Simulation summary

With HSE06, we obtain for Cu on Zn's site next to Li on Zn's site in wurtzite ZnO (P63mc) (charge -1, spin 1/2, about Cs symmetry) a total net spin on copper atoms of 0.80 electrons, a total net spin on lithium atoms of 0.00 electrons, a total net spin on oxygen atoms of 0.20 electrons and a total net spin on zinc atoms of 0.01 electrons.
With RPBE//r2SCAN+rVV10, we obtain for the reaction Ga(C2H5)3(g) → Ga(C2H5)2* + C2H5* (dissociative adsorption; Ga(C2H5)2 goes to the Sb atom and C2H5 to the Al atom) at two bonded surface atoms (bare Al and bare Sb) on clean (110) surface of AlSb (slab model with a 1.61 nm² lateral cell) (remark: r2SCAN+rVV10 missed its lab check on barriers) an activation barrier from the adsorbed state of -0.04 eV, a transition-state energy relative to the separated reactants of 0.20 eV, a reverse barrier height E$_{b}$,rev of 0.66 eV and a maximum uphill energy along the reaction pathway, from any state to any later one of 0.24 eV.
Calculations on Ru(EtCp)2/Ti(0001) (clean surface) (molecularly adsorbed at 0.84 per nm²) with rev-vdW-DF2 (remark: the same calculation in r2SCAN+rVV10 missed its lab check; the program warned about an electronic state; partly dissociated, with a bond stretched by over 18%; at best metastable, as a reacted form is lower in r2SCAN+rVV10) yield an adsorption energy (negative if bound) of -5.52 eV.
Calculations on Ga$_\text{Hf}$–F$_\text{O}$ in HfZrO$_{4}$ (Pc, #7) (polar orthorhombic phase, Hf and Zr in alternate (001) planes, charge -1, spin 1/2, on the O site with 2 Hf and 1 Zr at a mean 2.11 Å, about C1 symmetry, nucleus: O with 1 Ga at 2.00 Å and 2 Zr at 2.01 to 2.12 Å, 2.0 Å from the atom with the most spin) with PBEsol on HSE06 geometries (remark: this charge is never the stable one) yield a ¹⁷O isotropic hyperfine coupling constant of -47.6 MHz, an A$_{dip}$(¹⁷O) (A∥ = A$_{iso}$ + 2A_dip) of -5.75 MHz, a ¹⁷O C$_{Q}$ of -2.48 MHz and an atomic spin population (Voronoi partitioning) of 0.046 electrons.
With ωB97M-V//ωB97X-D3(BJ), we obtain for the gas-phase dissociation InH3(AsH3)⁻ (rearranged) → InH2(AsH3) + H⁻ (remark: not checked against measurements) a D(0 K) of 2.93 eV.
With optB86b-vdW on r2SCAN geometries, we obtain for the Be$_\text{Ni}$ defect in cubic Ni$_{3}$Si (Pm$\bar{3}$m, #221) (remark: not checked against measurements) a solution energy of Be relative to bulk Be and bulk Ni of -0.24 eV.
With r2SCAN + one-dimensional multiphonon theory with HSE06 coupling, we obtain for C on Si's site next to Sb on Si's site in diamond cubic Si (Fd-3m) (net spin 0 μB at charge +1 and 1 μB at charge 0) (remark: the pair isn't bound at some charges; such values missed their lab check badly, and real capture can be far faster) a direct NMP hole capture cross section, 300 K, charge state 0 of 4.2e-16 cm².
With rev-vdW-DF2, we obtain for the surface reaction Si$_{3}$H$_{8}$_ad → SiH$_{3}$SiHSiH$_{3}$_ad + H_ad on Si-terminated WSi$_{2}$(112) (tetragonal phase) in the presence of 14.5 coadsorbed F per nm² (slab area 1.24 × 10⁻¹⁴ cm² per cell) (remark: the layer has a lower arrangement that the search missed; the surface itself rearranges; counts from the reactant's rearranged layer; the top may be too high, as its layer is in a higher form than the reactant's; may include a further rebuilding of the surface) a length of the breaking Si-H bond in the transition state of 1.88 angstrom, a TS imaginary mode frequency with a frozen slab (absolute value) of 592 1/cm, a net charge on the adsorbate at the saddle point (Bader partitioning) of -0.02 e and a ZPE correction to the forward barrier of -0.04 eV.
With HSE06 on r2SCAN geometries, we obtain for an O atom (bonded to 2 Ga and 1 Zn; 3.93 Å from the defect) at interstitial H (charge -1; as a hydroxyl; nearest metals Ga at 2.5 Å, Zn at 2.6 Å, Ga at 2.7 Å, Zn at 2.8 Å and Ga at 3.0 Å) in a-GaZnO (Ga:Zn = 5:1) (remark: such values missed their lab check; a learned potential made the glass; metals trap two of the electrons) a ¹⁷O quadrupole coupling C_Q (eQV_zz/h) of 4.13 MHz.
With LAK on r2SCAN geometries, we obtain for an H atom (neighbours Ga at 1.73 Å (which has 3 O), In at 1.91 Å (3 O); nearest O at 2.58 and 2.66 Å) at an O vacancy holding one H (charge 0; as H on metal; the missing O was bonded to 2 In and 1 Ga; nearest metals In at 1.7 Å, Ga at 2.0 Å, In at 2.2 Å, Zn at 3.8 Å and In at 3.9 Å) in amorphous In-Ga-Zn oxide (In:Ga:Zn = 2:1:1) (remark: a learned potential made the glass; it may ionize in a larger cell; this form is never the stable one in HSE06) an atomic s spin population ρ$_{s}$ in the PAW sphere of 0.056 electrons.
Calculations on substitutional Mo replacing one N atom in the outermost plane of the N-terminated ε-TaN(10$\bar{1}$1) surface (off-site relaxation of Mo) with BEEF-vdW on rescaled rev-vdW-DF2 geometries (remark: the same calculation in rev-vdW-DF2 missed its lab check on pure metals; reference state: metastable, as a structure with a displaced host atom lies over 1 eV lower) yield a segregation energy relative to the equivalent site 4.8 Å below the surface (negative if this site is favored) of -4.99 eV.
Calculations on the v$_\text{Zn}$ defect in ZnTe (overall spin moment 0 μB when the defect charge is 0, 1 μB when it is -1) with HISS (remark: the spin is unsure; one vibration describes it poorly; such barriers missed their lab check, and real ones can be far lower) yield a classical barrier to electron trapping by the defect in charge state 0, from configuration-coordinate curves of 0.16 eV.
With r2SCAN on r2SCAN+rVV10 geometries, we obtain for 2H-phase WS$_{2}$ (P63/mmc) with 1.56% Cl-for-S substitution (dopant concentration 5.7×10²⁰ cm⁻³) (bulk layered crystal, periodic neutral dopants, undoped r2SCAN+rVV10 lattice, site symmetry m, no SOC) (remark: not checked against measurements; another form is close in energy, and other methods may prefer it) an E$_{c}$(0.25 of K→H) − E$_{CBM}$ in the undoped host of 0.168 eV and a change on doping in the energy of the conduction valley at 0.25 of the way from K to H relative to the band edge of 0.036 eV.
Calculations on the reaction 2 Ni(CH2CHCH2)Cp(g) + 17/2 [AlH(CH3)2]2(g) → Ni2Al3(s) + 2 Al(CH2CHCH2)(CH3)2(g) + 2 AlCp(g) + 10 Al(CH3)3(g) + 17/2 H2(g) with RPBE//rev-vdW-DF2 (remark: this method missed its lab check, putting depositions too far uphill) yield a reaction energy (electronic) of 2.02 eV, a ΔG at 200 °C with each gas at 1 bar of -6.71 eV, a ΔG at 300 °C with each gas at 1 bar of -8.38 eV and a ΔG at 400 °C with each gas at 1 bar of -10.06 eV.
With transition-state theory on HSE06-D3(BJ)//r2SCAN+rVV10, we obtain for the reaction O-H* + (O)2Ta(NtBu)(NEt2)* → (O)3Ta(NtBu)* + HNEt2 (later ligand exchange; following O-H* + Ta(NtBu)(NEt2)3 → O-Ta(NtBu)(NEt2)2* + HNEt2 and then O-H* + O-Ta(NtBu)(NEt2)2* → (O)2Ta(NtBu)(NEt2)* + HNEt2; the grafted Ta is bonded to two O and one OH of the surface) on hydroxylated α-Al2O3(0001), with 15.3 bridging OH per nm² (1.37 nm² cell) (remark: r2SCAN+rVV10 missed its lab check on barriers; the products lie above the transition state) a decimal log of the per-second rate constant for surmounting the reaction barrier at 100 °C of 10.7, a decimal log of the per-second rate constant for surmounting the reaction barrier at 200 °C of 11.2, a decimal log of the per-second rate constant for surmounting the reaction barrier at 300 °C of 11.5 and a decimal log of the per-second rate constant for surmounting the reaction barrier at 400 °C of 11.7.
Calculations on the Er$_\text{Ti}$ defect in anatase (TiO$_{2}$) with HSE06 (remark: the host's gap is unsure; not checked against measurements; 4f levels left out) yield an ε(−/+) − E$_{v}$ of 0.99 eV and an E$_{c}$ − ε(−/+) of 2.68 eV.